Simulation summary

According to OFR2, Ru7Al in Fm-3m, no. 225 has a volume of 13 Å³/atom.

At the DFT (LDA) level, Be2Mg2Se3Te in R3m shows a volume of 22 Å³/atom.

According to vdW-DF-C09, HfZrO4 in I-4m2 (-1.5% biaxial strain in the (001) plane) has a volume of 14 Å³/atom.

According to r2SCAN50, CuAgCdSnSSe3 in P1, no. 1 has a volume of 25 Å³/atom.